Calculated properties

formula  space group  case  lab value  theory  remark  result
Ti2Au  I4/mmm  (001) surface, 5.6 Å film  -  r²SCAN  -  workfunction 4.05 eV
LiAgGa2S4  I-42m  Zn substituting for Ga, 1 in 8  -  HSE  doubtful  net spin magnetization integrated over the cell 1 Bohr magnetons
HoVO4  I41/amd  (100) surface, 3.6 Å film  -  HSE  -  total magnetic moment per atom 0.67 μB per atom
Al$_5$As$_2$Sb$_3$  Cm  -  -  DFT-LDA  -  theoretical largest spacing between adjacent energy levels near the Fermi level 1.021 eV; theoretical electronic gap between occupied and empty levels 1.021 eV
AlB$_7$P$_6$As$_2$  P3m1  -  -  HSE  -  mean density of states in a window of roughly ±0.4 eV centred on E$_F$ 0.118 states/eV per atom
PbCdSeTe  P1  neutral Te-on-Cd antisite (site 2 of 3), 36-atom cell  -  r2SCAN-L  -  theoretical largest spacing between adjacent energy levels near the Fermi level 0.519 eV; theoretical electronic gap between occupied and empty levels 0.519 eV
Hf$_2$RuRh  Fm-3m  Fe$_{\mathrm{Rh}}$ defect, on 1 of 8 sublattice sites  -  MS-PBEl  -  mean density of states in a window of roughly ±0.4 eV centred on E$_F$ 0.669 states/eV per atom; spin polarisation of the electronic states near the Fermi level 5.79 %; net spin magnetization integrated over the cell 1.915 Bohr magnetons; largest local magnetic moment (spin contribution) 1.638 Bohr magnetons
Sc$_3$Cu$_7$Zn$_2$  C2/m  V$_{\mathrm{Cu}}^{0}$ defect (7-fold site), 36-atom supercell, referenced to the pure elements  -  GGA-PBEsol  -  defect formation enthalpy ΔH$_f$ 1.42 eV
Hf11CdSi8  I4/m  -  -  GGA-PBEsol  -  mean density of states in a window of roughly ±0.4 eV centred on E$_F$ 0.532 states/eV per atom
D022 TaPd3  I4/mmm  Mg substituting for Pd (site 1 of 2), 1 in 27  -  r2SCAN+SOC  -  substitution energy 0.63 eV
In$_3$PAs$_2$  Imm2  -  -  SevenNet-0 (machine-learned potential)  -  formation energy per atom -0.22 eV/atom
Hf$_2$ZrNbS$_8$  P3m1  Br$_{\mathrm{S}}$ defect (site 1 of 8), on 1 of 32 sublattice sites  -  GGA-PBEsol  doubtful: it includes the strain energy of another functional's geometry  substitution energy 0.13 eV
Sr2Cu2HfSe5  C2/m  (010) surface, 8.0 Å film  -  GGA-PBEsol  -  theoretical minimum direct band gap 1.316 eV
Ti$_5$Al$_2$C$_2$N  R-3m  -  -  r²SCAN  -  unit-cell parameter a 3.040 Å; c 48.20 Å
RuIrCuAl  P4mm  -  -  r2SCAN+D3(BJ)  -  mean density of states in a window of roughly ±0.2 eV centred on E$_F$ 0.782 states/eV per atom; average Fermi velocity 2.958 10⁵ m/s
BaAu$_4$In$_6$  P-6m2  V$_{\mathrm{Au}}^{0}$ defect (8-fold site), 33-atom supercell  -  r²SCAN  -  avg. 1NN radial relaxation around the defect (+ outward, − inward) -0.055 Å; maximum host-atom displacement 0.098 Å
Zn$_3$Se$_2$Te  Cc  (010)-oriented surface, slab thickness = 18.4 Å  -  HSE  -  electron affinity (EA) 3.62 eV
BeHg2Te3  Cmc21  -  -  GAM  -  theoretical band gap 0.50 eV
RhAl$_8$  I4/mmm  (110)-oriented surface, slab thickness = 11.9 Å  -  r²SCAN  -  mean density of states in a window of roughly ±0.2 eV centred on E$_F$ 0.488 states/eV per atom
MgAg$_3$  C2/m  Mg$_{\mathrm{Ag}}^{0}$ defect (site 3 of 3), 32-atom supercell  -  HSE  -  mean density of states in a window of roughly ±0.4 eV centred on E$_F$ 0.235 states/eV per atom
AgCu$_3$Al$_3$  R3m  (11-20)-oriented surface, slab thickness = 6.9 Å  -  r2SCAN+SOC  -  mean density of states in a window of roughly ±0.2 eV centred on E$_F$ 0.345 states/eV per atom
W$_3$P$_2$N  P-62c  -  -  GGA-PBEsol  doubtful: the cell and its end members may not have kept one structure  energy of mixing ΔE$_{mix}$ (reference states: WN and WP, both in space group P-6m2) 254.3 meV/atom
PdNi  C2/m  (001) surface, 13.0 Å film  -  WC  -  mean density of states in a window of roughly ±0.2 eV centred on E$_F$ 1.554 states/eV per atom; spin polarisation of the electronic states near the Fermi level -78.89 %; largest local magnetic moment (spin contribution) 0.854 Bohr magnetons
Li$_3$BiO$_4$  P2/c  F$_{\mathrm{O}}$ defect (6-fold site), F doping level: 4.17%  -  r2SCAN+D3(BJ)  -  net spin magnetization integrated over the cell 1 Bohr magnetons; largest local magnetic moment (spin contribution) 0.232 Bohr magnetons
Zr$_3$N$_2$S  P6$_3$/mmc  V$_{\mathrm{S}}^{0}$ defect, 48-atom supercell  -  r²SCAN  -  avg. 1NN radial relaxation around the defect (+ outward, − inward) 0.008 Å; maximum host-atom displacement 0.033 Å
moissanite-6H (silicon carbide)  -  -  band gap = 3.0 eV (6H, 298 K)  v2-sregTM  -  theoretical largest spacing between adjacent energy levels near the Fermi level 2.097 eV; theoretical electronic gap between occupied and empty levels 2.097 eV
KAuS3  C2/c  Cs substituting for K, 1 in 6  -  r²SCAN  -  unit-cell parameter a 6.393 Å; b-axis lattice constant 12.32 Å; c 7.283 Å; average distance from the dopant site to its 5 nearest neighbors 3.454 Å; volume change per atom 2.520 %
IrB  P-6m2  C substituting for B, 1 in 18  -  TM  -  mean density of states in a window of roughly ±0.4 eV centred on E$_F$ 0.345 states/eV per atom
Nb$_2$Ru  P-3m1  -  -  HSE  -  mean density of states in a window of roughly ±0.2 eV centred on E$_F$ 0.318 states/eV per atom
Pt$_2$S$_3$Se  -  P$_{\mathrm{S}}$ defect (site 3 of 3) in a sheet, on 1 of 18 sublattice sites  -  r²SCAN  -  theoretical largest spacing between adjacent energy levels near the Fermi level 1.228 eV; theoretical electronic gap between occupied and empty levels 0.000 eV
ScPd$_2$Cu  P4/mmm  Zn$_{\mathrm{Cu}}$ defect, on 1 of 8 sublattice sites  -  r²SCAN  -  unit-cell parameter a 4.032 Å; c 3.704 Å; average distance from the dopant site to its 12 nearest neighbors 2.792 Å; volume change per atom 0.752 %
BiSbTe$_3$  -  V$_{\mathrm{Te}}^{0}$ defect (next to 3 Bi and 3 Sb) in a sheet, 20-atom supercell  -  r²SCAN  doubtful  IP 4.85 eV